{"compound": "trigonal CdHgZnTe3", "space_group": "No. 156", "system": "uniaxial strain ∥ [11-20]: -0.8%", "method": "Stillinger-Weber (force field)", "volume [Å³ per atom]": 31.8}
{"compound": "WMoSe3Te", "system": "sheet, -0.75% uniaxial strain in its plane, at right angles to a shortest lattice vector", "method": "DFT (PBE)", "remark": "doubtful", "electron affinity (EA) [eV]": 3.97}
{"compound": "monoclinic Ta2NbMoC4", "space_group": "No. 12", "method": "MACE-MPA-0 (machine-learned potential)", "volume [Å³ per atom]": 11.1}
{"compound": "Mo3SnTe8", "system": "two-dimensional structure, under an in-plane biaxial strain of -1.2%", "method": "DFT-LDA", "calculated bandgap [eV]": 0.00}
{"compound": "monoclinic NbMoAs4", "space_group": "No. 8", "system": "uniaxial strain ∥ [010]: -1.2%", "method": "DFT (r2SCAN)", "volume [Å³ per atom]": 17.5}
{"compound": "cubic barium metastannate", "method": "vdW-DF2", "remark": "without LO-TO splitting", "maximum zone-center phonon frequency (no LO-TO splitting) [cm^-1]": 526, "experimental value": "highest zone-centre phonon 723 cm⁻¹ (cubic perovskite, single crystal, LO3 mode, flux-grown, far-IR spectroscopy)"}
{"compound": "Cd2Zn3S3Se2", "space_group": "R3m", "method": "DFT-LDA", "hole effective mass mh* harmonically averaged over directions [mₑ]": 0.291}
{"compound": "cubic VRuSb", "space_group": "No. 216", "system": "constrained to the NbRuSb lattice", "method": "r2SCAN+SOC", "G_VRH [GPa]": 43.80, "VRH-averaged elastic modulus E [GPa]": 117.3, "second-order elastic constant C11 [GPa]": 191.7, "second-order elastic constant C12 [GPa]": 85.93, "second-order elastic constant C44 [GPa]": 38.62, "Hill-averaged Poisson ratio": 0.339}
{"compound": "monoclinic YSc2In2N5", "space_group": "No. 8", "system": "biaxially strained by -3% in the (001) plane", "method": "DFT (PBE)", "CBM effective mass [mₑ]": 0.42}
{"compound": "monoclinic MnGeS2", "space_group": "No. 12", "method": "WC", "net spin moment [μB per atom]": 0.00}
{"compound": "tetragonal HfTi2Si2", "space_group": "No. 139", "system": "biaxially strained by -1.2% in the (110) plane", "method": "DFT (PBEsol)", "electronic density of states near the Fermi level (within about 0.2 eV) [states/eV per atom]": 0.679}
{"compound": "fluorite-type CoSi2", "space_group": "Fm-3m", "system": "+1.5% uniaxial strain along [110]", "method": "GFN1-xTB (tight binding)", "remark": "without LO-TO splitting", "maximum zone-center phonon frequency (no LO-TO splitting) [cm^-1]": 337}
{"compound": "hexagonal WHfC2", "space_group": "No. 187", "method": "DFT (PBE)", "formation enthalpy [eV per atom]": -0.32}
{"compound": "tetragonal WReO6", "space_group": "No. 123", "system": "biaxially strained by -2.4% in the (001) plane", "method": "DFT (r2SCAN)", "electronic density of states near the Fermi level (within about 0.2 eV) [states/eV per atom]": 0.161}
{"compound": "orthorhombic Al2PAs", "space_group": "No. 31", "system": "biaxially strained by -0.8% in the (001) plane", "method": "GFN1-xTB (tight binding)", "volume [Å³ per atom]": 21.2}
{"compound": "cubic SrCaNbTiO6", "space_group": "No. 216", "method": "WC", "electronic density of states near the Fermi level (within about 0.2 eV) [states/eV per atom]": 0.203}